Calculated properties

1. Si-terminated hexagonal MoSi2(10-11) with one Mo atom 4.6 Å below the surface replaced by Zr: RPBE on rescaled rev-vdW-DF2 geometries (remark: the same calculation in rev-vdW-DF2 missed its lab check on pure metals) substitution energy (Zr taken from solid Zr, Mo returned to solid Mo) 0.24 eV
2. TiN(100) surface with one top-plane N atom replaced by Zr, Zr relaxes off the site: r2SCAN+rVV10 on rescaled rev-vdW-DF2 geometries (remark: the same calculation in rev-vdW-DF2 missed its lab check on pure metals; metastable, as the impurity lies lower away from the site) substitution energy (Zr taken from solid Zr, N returned to gaseous NH3 minus 3/2 H2) 5.18 eV, segregation energy (from the like site 4.3 Å deep, negative if this site is favored) -6.52 eV
3. As-substituted NiAl(100) (Al-terminated, one Al → As, site depth 2.9 Å): rev-vdW-DF2 (remark: this method missed its lab check on pure metals; the clean slab may be magnetic) substitution energy (As taken from gaseous AsH3 minus 3/2 H2, Al returned to solid Al) 0.88 eV
4. Bi on Zr's site in amorphous Ni50Zr50, mean over sites: DFT-r2SCAN (remark: not checked against measurements; a learned potential made the glass; only 2 sites gave a value) substitution energy (against bulk Bi and bulk Zr) 0.24 eV
5. Nb in place of one Ta atom 1.2 Å below the Si-terminated TaSi2(10-12) surface: r2SCAN+rVV10 on rescaled rev-vdW-DF2 geometries (remark: the same calculation in rev-vdW-DF2 missed its lab check on pure metals) substitution energy (Nb taken from solid Nb, Ta returned to solid Ta) -0.27 eV, segregation energy (from the like site 4.2 Å deep, negative if this site is favored) -0.04 eV
6. Zr-substituted Mo3Si(110) (Si-terminated, one Si → Zr, site depth 3.2 Å): r2SCAN+rVV10 on rescaled rev-vdW-DF2 geometries (remark: the same calculation in rev-vdW-DF2 missed its lab check on pure metals) substitution energy (Zr taken from solid Zr, Si returned to solid Si) 2.41 eV
7. Pd-substituted NiSi2(111) (Si-terminated, one Si → Pd, site depth 4.6 Å): RPBE on rescaled rev-vdW-DF2 geometries (remark: the same calculation in rev-vdW-DF2 missed its lab check on pure metals) substitution energy (Pd taken from solid Pd, Si returned to solid Si) -0.53 eV
8. Mg on Ru's site in amorphous Ru72B28, mean over sites: DFT-r2SCAN (remark: not checked against measurements; a learned potential made the glass) substitution energy (against bulk Mg and bulk Ru) -0.14 eV
9. Be on Ti's site in amorphous Ru50Ti50, mean over sites: PBEsol on r2SCAN geometries (remark: not checked against measurements; a learned potential made the glass; only 1 site gave a value) substitution energy (against bulk Be and bulk Ti) 0.68 eV
10. Zn on one top-plane N site of the N-terminated ε-TaN(10-11) surface, Zn relaxes off the site: rev-vdW-DF2 (remark: this method missed its lab check on pure metals; metastable, as the impurity lies lower away from the site) substitution energy (Zn taken from solid Zn, N returned to gaseous NH3 minus 3/2 H2) 2.06 eV, segregation energy (from the like site 4.8 Å deep, negative if this site is favored) -5.38 eV
11. Rh in place of one Ru atom 4.2 Å below the Ru/Si-terminated CsCl-type RuSi(110) surface: rev-vdW-DF2 (remark: this method missed its lab check on pure metals) substitution energy (Rh taken from solid Rh, Ru returned to solid Ru) -0.11 eV
12. antimony replacing one titanium atom 2.8 Å below the C54 TiSi2(131) surface terminated by silicon and titanium, axes a < b < c, Sb relaxes off the site: RPBE on rescaled rev-vdW-DF2 geometries (remark: the same calculation in rev-vdW-DF2 missed its lab check on pure metals; a host atom moved far off its site) substitution energy (Sb taken from gaseous SbH3 minus 3/2 H2, Ti returned to solid Ti) 3.42 eV, segregation energy (from the like site 4.6 Å deep, negative if this site is favored) -0.05 eV
13. Al/Rh-terminated RhAl(110) with one outermost Al atom replaced by Nb: RPBE on rescaled rev-vdW-DF2 geometries (remark: the same calculation in rev-vdW-DF2 missed its lab check on pure metals) substitution energy (Nb taken from solid Nb, Al returned to solid Al) 1.44 eV, segregation energy (from the like site 4.3 Å deep, negative if this site is favored) -0.30 eV
14. TiSi(210) slab with one Zn atom substituted at the Si site 5.0 Å below its Si/Ti-terminated surface, axes b < c < a: RPBE on rescaled rev-vdW-DF2 geometries (remark: the same calculation in rev-vdW-DF2 missed its lab check on pure metals) substitution energy (Zn taken from solid Zn, Si returned to solid Si) 1.19 eV
15. Rh_Cu defect 1.2 Å below the Cu(110) surface: BEEF-vdW on rescaled rev-vdW-DF2 geometries (remark: the same calculation in rev-vdW-DF2 missed its lab check on pure metals) substitution energy (Rh taken from solid Rh, Cu returned to solid Cu) -0.02 eV, segregation energy (from the like site 3.7 Å deep, negative if this site is favored) 0.10 eV
16. Sn in place of one Ru atom 4.4 Å below the Ru(10-11) surface: BEEF-vdW on rescaled rev-vdW-DF2 geometries (remark: the same calculation in rev-vdW-DF2 missed its lab check on pure metals) substitution energy (Sn taken from solid α-Sn, Ru returned to solid Ru) 0.68 eV
17. substitutional Pt on the Hf site in amorphous Hf41Si11N48, mean over sites: PBEsol on r2SCAN geometries (remark: not checked against measurements; a learned potential made the glass) substitution energy (against bulk Pt and bulk Hf) 2.99 eV
18. Al/Co-terminated CoAl(110) with one outermost Al atom replaced by Pd: BEEF-vdW on rescaled rev-vdW-DF2 geometries (remark: the same calculation in rev-vdW-DF2 missed its lab check on pure metals) substitution energy (Pd taken from solid Pd, Al returned to solid Al) 1.42 eV, segregation energy (from the like site 4.1 Å deep, negative if this site is favored) -0.77 eV
19. F in place of one Ni atom in the top plane of the ferromagnetic Ni(100) surface, F relaxes off the site: RPBE on rescaled rev-vdW-DF2 geometries (remark: the same calculation in rev-vdW-DF2 missed its lab check on pure metals) substitution energy (F taken from gaseous HF minus ½ H2, Ni returned to ferromagnetic solid Ni) 0.10 eV, segregation energy (from the like site 5.2 Å deep, negative if this site is favored) -3.11 eV
20. Ni_Mo defect 2.5 Å below the Mo(111) surface: rev-vdW-DF2 (remark: this method missed its lab check on pure metals) substitution energy (Ni taken from ferromagnetic solid Ni, Mo returned to solid Mo) 0.93 eV, segregation energy (from the like site 5.2 Å deep, negative if this site is favored) -0.06 eV
21. RuAl(110) slab with one Ir atom substituted at the Al site 4.2 Å below its Al/Ru-terminated surface: rev-vdW-DF2 (remark: this method missed its lab check on pure metals) substitution energy (Ir taken from solid Ir, Al returned to solid Al) 2.06 eV
22. substitutional Au on the Ta site in amorphous Ir45Ta55, mean over sites: PBEsol on r2SCAN geometries (remark: not checked against measurements; a learned potential made the glass; only 2 sites gave a value) substitution energy (against bulk Au and bulk Ta) 0.76 eV
23. As-substituted ZrSi2(021) (Si-terminated, one Si → As, site depth 5.3 Å), axes c < a < b: RPBE on rescaled rev-vdW-DF2 geometries (remark: the same calculation in rev-vdW-DF2 missed its lab check on pure metals) substitution energy (As taken from gaseous AsH3 minus 3/2 H2, Si returned to solid Si) -0.45 eV
24. Ti5Si3(0001) slab with one I atom substituted at the Si site 5.1 Å below its Si/Ti-terminated surface: r2SCAN+rVV10 on rescaled rev-vdW-DF2 geometries (remark: the same calculation in rev-vdW-DF2 missed its lab check on pure metals; the slab may have a lower magnetic state; run without spin, though it may be magnetic) substitution energy (I taken from gaseous HI minus ½ H2, Si returned to solid Si) 2.52 eV